Formula; Space group; Functional; Result
BaZnSn; P63/mmc, hexagonal; DFT (r2SCAN); "wavelength at the reflectance minimum 520 nm; minimum reflectance of the dip 33 %"
PbYF7; P21, monoclinic; DFT (r2SCAN); "per-atom electron population of the occupied Pb(6s) states 0.8; centre of gravity of the occupied Pb 6s states with respect to the top of the valence band -6.26 eV; per-atom electron population of the occupied Pb(6p) states 0.6; centre of gravity of the occupied Pb 6p states with respect to the top of the valence band -3.09 eV; per-atom electron population of the occupied Y(4d) states 0.9; centre of gravity of the occupied Y 4d states with respect to the top of the valence band -2.20 eV"
Mn2RhSi; F-43m, cubic; DFT (r2SCAN); "abs. cross section per particle volume (small sphere in water, 400–700 nm) 13 μm²/μm³; abs. cross section per particle volume (small sphere in water, 700–1350 nm) 5.5 μm²/μm³"
Ba2Ag2Zn3; C2/m; DFT (r2SCAN); ρλ figure of merit along the worst transport axis 36.2 ×10⁻¹⁶ Ω m²
ScFePd4Ga2; P4/mmm; DFT (r2SCAN); "per-atom electron population of the occupied Sc(3d) states 1.7; centroid of the occupied Sc 3d PDOS (EF = 0) -3.03 eV; per-atom electron population of the occupied Fe(3d) states 6.5; centroid of the occupied Fe 3d PDOS (EF = 0) -3.41 eV; per-atom electron population of the occupied Pd(4d) states 9.3; centroid of the occupied Pd 4d PDOS (EF = 0) -3.67 eV"
La4SnS3; I4/mmm, tetragonal; r2SCAN+rVV10; "Bader volume averaged over La sites 23.5 Å³; Bader volume averaged over Sn sites 39.6 Å³; Bader volume averaged over S sites 30.0 Å³"
Zr5NiPb3; P63/mcm, hexagonal; DFT (r2SCAN); "plasma frequency 2.85 eV; RMS Fermi velocity 2.88 ×10⁵ m/s; product of electrical resistivity ρ and carrier mean free path λ 18.7 ×10⁻¹⁶ Ω m²; minimum plasma frequency 1.73 eV; highest plasma frequency ωp in any direction 4.29 eV; product of bulk resistivity and mean free path (ρ0λ) along the optimal axis 8.63 ×10⁻¹⁶ Ω m²"
Sc2Mn12GaGe11; P-6m2, hexagonal; DFT (r2SCAN); "plasma frequency 2.31 eV; RMS Fermi velocity 3.13 ×10⁵ m/s; product of electrical resistivity ρ and carrier mean free path λ 31.0 ×10⁻¹⁶ Ω m²; minimum plasma frequency 1.60 eV; highest plasma frequency ωp in any direction 2.59 eV; product of bulk resistivity and mean free path (ρ0λ) along the optimal axis 24.6 ×10⁻¹⁶ Ω m²"
CuMg14ZnO16; Pmmm, orthorhombic; r2SCAN+U; "Bader volume averaged over Cu sites 8.7 Å³; Bader volume averaged over Mg sites 4.5 Å³; Bader volume averaged over Zn sites 8.5 Å³; Bader volume averaged over O sites 13.7 Å³"
Ag2NiCr2Se6; C2/m, monoclinic; hybrid DFT (HSE06); computed energy band gap 0.0 eV
Hf2Ta2Al3; P6/mmm, hexagonal; DFT (r2SCAN); ρλ figure of merit along the worst transport axis 28.0 ×10⁻¹⁶ Ω m²
AlSiSe3; P-31m, trigonal; r2SCAN+rVV10; "density of states effective mass for electrons 0.19 mₑ; effective DOS Nc (T = 300 K) 2.1e+18 cm^-3; spacing of the two lowest CBs 0.49 eV; hole mass 1.2 mₑ; density of states effective mass of holes 5.1 mₑ; 300 K effective density of valence-band states NV 2.9e+20 cm^-3"
Sr2Pt4ZnGa3; P-4m2, tetragonal; DFT (r2SCAN); "reflectance at 450 nm 50 %; reflectance at 550 nm 58 %; reflectance at 633 nm 63 %; reflectance at 650 nm 63 %"
Ba2Pt4AuIn3; P-4m2; DFT (r2SCAN); density of states at the Fermi level with spin-orbit coupling 0.47 per eV per atom
LaRh2Ge2; I4/mmm, tetragonal; DFT (r2SCAN); "per-atom electron population of the occupied La(5d) states 2.1; centroid of the occupied La 5d PDOS (EF = 0) -2.84 eV; per-atom electron population of the occupied La(4f) states 0.2; centroid of the occupied La 4f PDOS (EF = 0) -2.14 eV; per-atom electron population of the occupied Rh(4d) states 8.3; centroid of the occupied Rh 4d PDOS (EF = 0) -3.10 eV"
V12PdSn3; Pmmm, orthorhombic; DFT (r2SCAN); volume per atom 15 Å^3/atom
MgAu6Zn12; R-3; DFT (r2SCAN); "unscreened Drude plasma frequency ħω_p 5.59 eV; lowest bare plasma energy over all polarisations 5.29 eV; lowest plasmon energy 10.10 eV; Q_LSP (−ε′/ε″) at 633 nm 0.54; solar absorptivity of the opaque material 27 %; T_lum (film thickness 10 nm) 14 %"
SrPdGa2Ge; Imm2, orthorhombic; DFT (r2SCAN); "Im ε_inter at ħω = 0.5 eV 26; Im ε_inter at ħω = 0.75 eV 24; Im ε_inter at ħω = 1 eV 21; Im ε_inter at ħω = 1.25 eV 13; Im ε_inter at ħω = 1.5 eV 13; Im ε_inter at ħω = 2 eV 21"
C15H15N5O4; P-1; r2SCAN + spin-orbit coupling; "spin-orbit-induced spin splitting in the valence band 0.00 meV; valence-band spin-splitting coefficient α 0.00 eV Å; conduction-band spin splitting 0.00 meV; spin-splitting strength α in the conduction band 0.00 eV Å"
Li2AgPtF8; Cmmm, orthorhombic; hybrid DFT (HSE06); "computed minimum direct band gap 2.87 eV; computed band gap with SOC 2.80 eV"
K3LiSi4; Pnma; DFT (r2SCAN); computed minimum direct band gap 1.94 eV
AgCu3Se2; C2/m, monoclinic; DFT (r2SCAN); "real part of the dielectric function at 633 nm 11; imaginary dielectric function ε2(633 nm) 12"
delafossite-type NdCuO2; -; DFT (r2SCAN); "hole effective mass mh* in the (001) plane 4.2 mₑ; hole effective mass along the c axis 1.1 mₑ"
Sr2ScNbO6; P21/c, monoclinic; DFT (r2SCAN); "Bader volume averaged over Sr sites 16.1 Å³; Bader volume averaged over Sc sites 8.1 Å³; Bader volume averaged over Nb sites 8.7 Å³; Bader volume averaged over O sites 13.7 Å³"